adsorbed CH2C(O)CHCC(C)CC on Ru(10-11) by rev-vdW-DF2 -> nearest surface Ru distance from adsorbate C 1.99 Å, nearest surface Ru distance from adsorbate O 2.09 Å, d_max(C-C) within the adsorbate 1.48 Å, C–O bond distance in the adsorbate 1.37 Å